First-principles data

At the DFT-PBEsol level, CrMnY₄Mg₂B₂ in No. 139 (remark: doubtful: the cell and its end members may not have kept one structure) shows an energy of mixing from MgY2CrB and MgY2MnB in the P4/mmm structure of -4.960 meV/atom.